zincite (ZnO), relaxation time approximation (RTA), T = 300 K / PBEsol (partly with r²SCAN force constants) + Boltzmann transport (3- and 4-phonon and isotope scattering) / phonon mean free path at 10% cumulative thermal conductivity: 16 nm / phonon mean free path at 50% cumulative thermal conductivity: 130 nm / phonon mean free path at 90% cumulative thermal conductivity: 2000 nm